Computed values

A surface Ag atom (bonded to 9 Ag, and to Mo of the adsorbate; 0.2 Å below the adsorbate-free surface's top heavy atom) beside the adsorbed product of the step MoCl5 → MoCl4* + Cl* on bare Ag(111) (coverage 0.87 per nm²) was studied in r²SCAN+rVV10 (remark: may be in another magnetic state; the product may have lower forms), where its shortest bond length Ag-Ag equals 2.74 Å, its longest bond length Ag-Ag equals 2.92 Å and its bond length Ag-Mo (to the adsorbate) equals 2.72 Å.